Computed values

Pr2ThS5 (space group Pnma) | DFT (r2SCAN) | phonon cut-off frequency ν_max: 342 cm^-1 | highest LO phonon frequency at Γ: 342 cm^-1 | DOS-weighted average phonon frequency ω_av: 180 cm^-1 | Debye temperature from the mean phonon frequency: 346 K | largest gap in the phonon spectrum: 0 cm^-1 | phonon zero-point energy E_ZP: 33.5 meV per atom